Simulation summary

Task: estimate the DFT (r2SCAN) result for SrRuSi (space group P4/nmm, tetragonal).
Answer: absolute value of the nuclear quadrupole coupling constant of ruthenium 109 MHz, max. NQR freq. (Ru) 32.8 MHz, EFG tensor eigenvalue Vzz for Si 2.84 ×10²¹ V/m² and Si quadrupolar asymmetry parameter ηQ 0.00

Q: What does DFT (r2SCAN) give for Ca3Al3TaSi2O14 (space group P321)?
A: The absolute value of the nuclear quadrupole coupling constant of aluminum is 6.77 MHz, the max. NQR freq. (Al) is 2.03 MHz, the EFG tensor eigenvalue Vzz for Ta is -13.2 ×10²¹ V/m², the Ta quadrupolar asymmetry parameter ηQ is 0.00, the absolute value of the nuclear quadrupole coupling constant of tantalum is 1012 MHz and the max. NQR freq. (Ta) is 217 MHz.

Task: estimate the DFT (r2SCAN) result for Ga(SH)S (space group Pna21).
Answer: absolute value of the nuclear quadrupole coupling constant of hydrogen 0.131 MHz and max. NQR freq. (H) 0.100 MHz

Q: What does DFT (r2SCAN) give for ScZnIn (space group P63/mmc, hexagonal)?
A: The absolute value of the nuclear quadrupole coupling constant of indium is 231 MHz and the max. NQR freq. (In) is 38.4 MHz.